## N adatom on a bare Ru(10$\bar{1}$0) slab, coverage 1.09 per nm²
vdW-DF2 results
remark: the same calculation in r2SCAN+rVV10 missed its lab check
energy of adsorption, negative when adsorption is favorable: -5.47 eV
adsorption energy referenced to half a gas-phase N$_{2}$ molecule: -0.36 eV

## WF6 adsorbed on a free monolayer of MoSe2, coverage 0.66 per nm², intact
ωB97M-V//r2SCAN+rVV10 results
remark: not checked against measurements
energy of adsorption, negative when adsorption is favorable: -0.30 eV

## MoO2Br2 adsorbed on Mo(321) precovered with 7.2 CH3 per nm², 1.11 nm² cell
r2SCAN+rVV10//rev-vdW-DF2 results
remark: the same calculation in rev-vdW-DF2 missed its lab check on clean surfaces; the layer rearranges into a higher form than its reference, and a lower one may exist; the search may have missed a lower arrangement of the layer
E$_{ad}$ (negative = bound): -4.20 eV

## Hf(NMe2)4 adsorbed on fluorinated MgO(111), with 13.1 bridging F per nm², coverage 1.09 per nm², intact
ωB97M-V//r2SCAN+rVV10 results
remark: not checked against measurements; a dense layer's value rather than a lone molecule's
energy of adsorption, negative when adsorption is favorable: -0.67 eV

## SiCl$_{2}$F$_{2}$ adsorbed on Si-terminated ZrSi$_{2}$(021) (axes c < a < b)
optB88-vdW//rev-vdW-DF2 results
remark: the same calculation in rev-vdW-DF2 missed its lab check
E$_{ad}$ (negative = bound): -0.39 eV
formation energy relative to HF(g), SiH$_{4}$(g), HCl(g) and H$_{2}$(g): -4.68 eV

## Al(CH$_{3}$)$_{3}$ adsorbed on I-precovered (6.4 nm⁻²) Al-terminated Al$_{3}$Ti(110), 1.4 nm² cell
RPBE//rev-vdW-DF2 results
remark: the same calculation in rev-vdW-DF2 missed its lab check on clean surfaces; the layer has a lower arrangement that the search missed
E$_{ad}$ (negative = bound): 0.13 eV

## Si2H6 adsorbed on Ni/Si-terminated NiSi(010) (axes b < a < c)
rev-vdW-DF2 results
remark: this method missed its lab check; an adsorbate has partly split
E$_{ad}$ (negative = bound): -1.56 eV
formation energy relative to SiH$_{4}$(g) and H$_{2}$(g): -1.45 eV

## Rh(acac)(cod) adsorbed on Rh(211) precovered with 7.9 O per nm², 1.78 nm² cell, acac: acetylacetonate, cod: 1,5-cyclooctadiene
RPBE//rev-vdW-DF2 results
remark: the same calculation in rev-vdW-DF2 missed its lab check on clean surfaces; the surface itself rearranges
E$_{ad}$ (negative = bound): 0.43 eV

## InMe3 adsorbed on Ge(111), with one Cl on each top Ge atom, coverage 0.80 per nm², intact
rev-vdW-DF2//r2SCAN+rVV10 results
remark: not checked against measurements
energy of adsorption, negative when adsorption is favorable: -0.38 eV

## N$_{2}$ adsorbate on Si(111) with a complete Si–CH$_{3}$ termination layer, coverage 0.87 per nm², intact
RPBE-D3//r2SCAN+rVV10 results
remark: not checked against measurements
energy of adsorption, negative when adsorption is favorable: -0.08 eV

## ZnEt2 adsorbed on bare 4H-SiC(11-20), coverage 0.93 per nm², intact
r2SCAN+rVV10 results
remark: this method missed its lab check; at best metastable, as a reacted form is lower in r2SCAN+rVV10
energy of adsorption, negative when adsorption is favorable: -3.02 eV

## atomic N adsorbed on fluorinated wurtzite ZnO(0001), with 5.6 bridging F per nm², coverage 0.92 per nm²
RPBE-D3//r2SCAN+rVV10 results
remark: not checked against measurements; the slab has an unscreened polarization field; a bond of the surface opens
energy of adsorption, negative when adsorption is favorable: -1.70 eV
adsorption energy referenced to half a gas-phase N$_{2}$ molecule: 3.35 eV

## SiH$_{3}$Cl on Si-terminated IrSi(011) (cell axes b < a < c) pre-covered with 7.6 Si/nm², 1.57 nm² cell
optB88-vdW//rev-vdW-DF2 results
remark: the same calculation in rev-vdW-DF2 missed its lab check on clean surfaces
E$_{ad}$ (negative = bound): -0.45 eV

## AlH3(N(CH3)3) adsorbed on Al-terminated γ-TiAl(110) precovered with 8.8 Cl per nm², 1.37 nm² cell
RPBE//rev-vdW-DF2 results
remark: the same calculation in rev-vdW-DF2 missed its lab check on clean surfaces; the surface itself rearranges; the layer rearranges into a lower form than its reference; an adsorbed state may be short-lived; it may split as it lands; the layer has a lower arrangement that the search missed; the search may have missed a lower arrangement of the layer; may include a further rebuilding of the surface; the layer is metastable
E$_{ad}$ (negative = bound): -0.89 eV

## CH$_{3}$C(CH$_{2}$)NH$_{2}$* on Al/Cu-terminated η2-CuAl(001), Miller indices in the b < c < a setting
optB88-vdW//rev-vdW-DF2 results
remark: the same calculation in rev-vdW-DF2 missed its lab check
E$_{ad}$ (negative = bound): -2.11 eV
formation energy w.r.t. CH$_{4}$(g) + NH$_{3}$(g) + H$_{2}$(g): 1.11 eV

## dicobalt hexacarbonyl tert-butylacetylene adsorbed on bare In0.5Ga0.5As(110), coverage 0.51 per nm², intact
r2SCAN+rVV10 results
remark: this method missed its lab check; the alloy is an ordered stand-in
energy of adsorption, negative when adsorption is favorable: -0.85 eV

## PF$_{3}$ adsorbed on the Al/Rh-terminated (110) surface of RhAl precovered with Al at 11.9 nm⁻², 1.01 nm² cell
optB88-vdW//rev-vdW-DF2 results
remark: the same calculation in rev-vdW-DF2 missed its lab check on clean surfaces
E$_{ad}$ (negative = bound): -0.34 eV
ΔE$_{ads}$ relative to the clean surface (positive = weaker adsorption): 1.36 eV

## adsorbed I atom on the Al-terminated RuAl(100) surface precovered with 13.0 O atoms/nm², 1.07 nm² cell
r2SCAN+rVV10//rev-vdW-DF2 results
remark: the same calculation in rev-vdW-DF2 missed its lab check on clean surfaces; the surface itself rearranges; the layer rearranges into a lower form than its reference; the layer has a lower arrangement that the search missed; may include a further rebuilding of the surface
E$_{ad}$ (negative = bound): -2.67 eV

## ZnEt2 adsorbed on GaAs(100)-(2×2), ending in As dimers with one H each, coverage 0.78 per nm², intact
rev-vdW-DF2//r2SCAN+rVV10 results
remark: not checked against measurements
energy of adsorption, negative when adsorption is favorable: -0.56 eV

## SiF3CH3 adsorbed on Pt(111)
r2SCAN+rVV10//rev-vdW-DF2 results
remark: the same calculation in rev-vdW-DF2 missed its lab check
E$_{ad}$ (negative = bound): -0.44 eV
formation energy relative to CH$_{4}$(g), SiH$_{4}$(g), HF(g) and H$_{2}$(g): -4.56 eV

## ScBr$_{3}$ adsorbed on the CH$_{3}$CH(CH$_{2}$)CH$_{3}$-precovered (3.4 nm⁻²), Al/Sc-terminated Al$_{3}$Sc(111) surface, 1.16 nm² cell
r2SCAN+rVV10//rev-vdW-DF2 results
remark: the same calculation in rev-vdW-DF2 missed its lab check on clean surfaces; the layer rearranges into a higher form than its reference, and a lower one may exist
E$_{ad}$ (negative = bound): -1.65 eV
ΔE$_{ads}$ relative to the clean surface (positive = weaker adsorption): 1.71 eV

## AsH$_{3}$ adsorbed on the bare (100) facet of Cu, coverage 0.99 per nm², intact
RPBE results
remark: the same calculation in r2SCAN+rVV10 missed its lab check
energy of adsorption, negative when adsorption is favorable: -0.20 eV

## Br on Al$_{3}$Ta(110), Al-terminated and precovered with 6.5 Al adatoms/nm², 1.4 nm² cell
rev-vdW-DF2 results
remark: this method missed its lab check on clean surfaces
E$_{ad}$ (negative = bound): -3.34 eV
ΔE$_{ads}$ relative to the clean surface (positive = weaker adsorption): 0.08 eV

## CoCp(CO)2 adsorbed on bare β-Ga2O3(010), coverage 0.73 per nm², intact
rev-vdW-DF2//r2SCAN+rVV10 results
remark: not checked against measurements; the surface is metastable, as it has a lower form; a bond of the surface opens
energy of adsorption, negative when adsorption is favorable: -2.34 eV

## AlI3 adsorbed on Al/Ni-terminated NiAl(110) precovered with 3.7 (Cp) per nm², 1.64 nm² cell
optB88-vdW//rev-vdW-DF2 results
remark: the same calculation in rev-vdW-DF2 missed its lab check on clean surfaces; an adsorbed state may be short-lived; it may split as it lands
E$_{ad}$ (negative = bound): -1.70 eV

## WF$_{6}$ on clean amorphous HfO$_{2}$, coverage 0.84 per nm², intact
rev-vdW-DF2//r2SCAN+rVV10 results
remark: not checked against measurements; one small patch, and a learned potential made the glass; at best metastable, as a reacted form is lower in r2SCAN+rVV10; a bond of the surface opens
energy of adsorption, negative when adsorption is favorable: -2.17 eV

## HCl adsorbed on Ru/Si-terminated CsCl-type RuSi(110) precovered with 8.2 Cl per nm², 0.97 nm² cell
rev-vdW-DF2 results
remark: this method missed its lab check on clean surfaces; the surface itself rearranges; the layer has a lower arrangement that the search missed; the search may have missed a lower arrangement of the layer
E$_{ad}$ (negative = bound): -0.23 eV

## Ir(CH$_{2}$CHCH$_{2}$)$_{3}$ adsorbed on Ir(111) already carrying 5.6 CO adsorbates per square nanometre, 1.61 nm² cell
RPBE//rev-vdW-DF2 results
remark: the same calculation in rev-vdW-DF2 missed its lab check on clean surfaces
E$_{ad}$ (negative = bound): 0.56 eV

## trisilylamine adsorbed on bare bixbyite In2O3(111), coverage 0.56 per nm², intact
RPBE-D3//r2SCAN+rVV10 results
remark: not checked against measurements; at best metastable, as a reacted form is lower in r2SCAN+rVV10
energy of adsorption, negative when adsorption is favorable: -0.73 eV

## CoCp(CO)2 adsorbed on fluorinated bixbyite Y2O3(111), with 3.1 bridging F per nm², coverage 0.52 per nm², intact
rev-vdW-DF2//r2SCAN+rVV10 results
remark: not checked against measurements
energy of adsorption, negative when adsorption is favorable: -0.94 eV

## I on TaSi$_{2}$(10$\bar{1}$2), Si-terminated and precovered with 11.8 Si adatoms/nm², 1.53 nm² cell
optB88-vdW//rev-vdW-DF2 results
remark: the same calculation in rev-vdW-DF2 missed its lab check on clean surfaces
E$_{ad}$ (negative = bound): -2.65 eV

## Hf(NEtMe)4 adsorbed on bare Si0.5Ge0.5(100), with buckled dimers (p(2×2)), coverage 0.41 per nm², intact
RPBE-D3//r2SCAN+rVV10 results
remark: the same calculation in r2SCAN+rVV10 missed its lab check; one random arrangement of the alloy
energy of adsorption, negative when adsorption is favorable: -2.84 eV